Simulation summary

We ran SCAN+rVV10 on the (100) surface plane of In2AlPAs2 (I-4m2) (6.2 Å thick film) and found that its ionization potential is 5.3 eV.

When Mg2Hg2Pb3GeAs8 (C2) is calculated with DFT (PBEsol), the energy of mixing from MgHgPb2As4 and MgHgGe2As4 in the I-4 structure is 6.960 meV/atom.

When Cs3Ag3As2 (R-3m) is calculated with hybrid DFT (HSE06), the shear modulus (Hill average) is 7.04 GPa, the Young's modulus (Hill average) is 18.74 GPa, the elastic constant C11 is 29.00 GPa, the elastic constant C12 is 9.42 GPa, the elastic constant C13 is 14.11 GPa and the elastic constant C33 is 34.87 GPa.

We ran DFT (r2SCAN) on the (110) surface of PtNi2CuAl4 (P4mm) (8.2 Å film) and found that its calculated band gap is 0.0 eV.

When ZrBi (P213) is calculated with PET-OMAD-S (machine-learned potential), the bulk modulus is 92 GPa.

We ran r²SCAN+D3(BJ)-ATM on the (010) surface plane of Cu2SiS3 (Fdd2) (16.5 Å thick film) (remark: doubtful: the result may owe much to the strain of another method's geometry) and found that its electron affinity is 4.1 eV.

We ran PET-OMat-S (machine-learned potential) on CoPt2Cu (I4/mmm) and found that its shear modulus (Hill average) is 76.74 GPa, its Young's modulus (Hill average) is 202.7 GPa, its elastic constant C11 is 257.8 GPa, its elastic constant C12 is 158.4 GPa, its elastic constant C13 is 154.4 GPa and its elastic constant C33 is 247.4 GPa.

We ran HISS on the (001) surface plane of Pd8AuIn2 (Immm) (18.0 Å thick film) and found that its calculated band gap is 0.0 eV.

We ran EV93 on the (10-10) surface plane of AuBi2Sb (R-3m) (7.4 Å thick film) and found that its work function is 3.7 eV.

When Cu2AgInP2O8 (C2/m) is calculated with GAM, the calculated band gap is 1.3 eV.

When the (100) surface plane of LaNi9In2 (P4/mbm) (12.3 Å thick film) is calculated with AM05, the density of states within about 0.2 eV of the Fermi level is 1.428 states/eV per atom, the spin polarisation near the Fermi level is -27.50 % and the largest spin moment on one atom is 0.234 μB.

We ran r²SCAN+SOC on the (110) surface plane of ordered Mg0.8Zn0.2In (P4/mmm) (4.5 Å thick film) (remark: doubtful) and found that its work function is 3.9 eV.

When Al9Ni4Pt2 (R3) is calculated with HSE12, the density of states within about 0.4 eV of the Fermi level is 0.183 states/eV per atom and the energy of mixing from Al3Ni2 and Al3Pt2 in the P-3m1 structure is 11.72 meV/atom.

We ran DFT (PBEsol) on S substituting for P in Ca2Ni4PAs3 (P-4m2) (1 in 4) and found that its substitution energy is 0.0 eV.

When ZnGa2Se2S2 (P-42m) is calculated with DFT (r2SCAN), the elastic constant C44 is 41.27 GPa, the Poisson's ratio (Hill average) is 0.256, the longitudinal speed of sound in a polycrystal is 4.652 km/s, the transverse speed of sound in a polycrystal is 2.665 km/s and the elastic Debye temperature is 313.0 K.

When the (11-20) surface plane of calcium zinc oxysulfide (P63mc) (5.6 Å thick film) is calculated with HSEsol, the electron affinity is 2.2 eV.

We ran vdW-DF-cx on Sc6Te3S2 (C2) and found that its density of states within about 0.4 eV of the Fermi level is 0.658 states/eV per atom.

We ran hybrid DFT (HSE06) on Mg3Cd3SSe5 (Cm) (remark: doubtful: it includes the strain energy of another functional's geometry) and found that its energy of mixing from Cd6SSe5 and Mg6SSe5 in the P31m structure is 5.377 meV/atom.

We ran rVV10 on a 2D slab of HfZrS3Se (C2/m) (1L) and found that its formation energy is -1.5 eV per atom.

We ran PET-OMAD-S (machine-learned potential) on BaHfAu2Ga2 (P-6m2) and found that its lowest optical phonon at the zone centre (negative if imaginary) is 59.08 cm⁻¹.

We ran DFT (PBEsol) on mercury-site chromium in zinc-blende mercury selenide (1/16 substitution) and found that its net spin moment of the cell is 3.926 μB and its largest spin moment on one atom is 3.234 μB.

We ran hybrid DFT (HSE06) on iron-site magnesium in L12 Fe3Ge (1/24 substitution) (remark: doubtful) and found that its substitution energy is 0.7 eV.

When Pb substituting for Ag in Rb2AgBr3 (Pnma) (1 in 8) is calculated with DFT (PBEsol) (remark: doubtful), the substitution energy is 1.1 eV.

When KAg3ZrSe2S2 (Cmm2) is calculated with DFT (r2SCAN), the volume is 28 Å³ per atom.

When the (010) surface plane of V5Si (Cmmm) (6.1 Å thick film) is calculated with optB88-vdW, the density of states within about 0.2 eV of the Fermi level is 1.663 states/eV per atom.

We ran DFT (PBEsol) on the (010) surface plane of ZrCoSi (Pnma) (7.6 Å thick film) and found that its density of states within about 0.2 eV of the Fermi level is 0.912 states/eV per atom.

When δ-AuSn (P63/mmc) is calculated with HSEsol, the density of states within about 0.4 eV of the Fermi level is 0.275 states/eV per atom.

We ran r²SCAN+SOC on magnesium-site lithium in Mg2Pt9Ag (P4/mmm) (1/4 substitution) and found that its substitution energy is 0.8 eV.

We ran DFT (PBEsol) on Zn substituting for Ga in TlGaF6 (R-3) (1 in 4) and found that its net spin moment of the cell is 1 μB and its largest spin moment on one atom is 0.220 μB.

When Ni2CuAgSn2 (Amm2) is calculated with MACE-MPA-0 (machine-learned potential), the volume is 18 Å³ per atom.

When the (100) surface plane of calcium ferrate(IV) (Pnma) (7.9 Å thick film) is calculated with DFT (r2SCAN), the density of states within about 0.2 eV of the Fermi level is 0.097 states/eV per atom, the spin polarisation near the Fermi level is 99.20 % and the largest spin moment on one atom is 3.341 μB.

We ran PET-OMAD-S (machine-learned potential) on ZrRhAu (I4mm) and found that its formation energy is -0.7 eV per atom.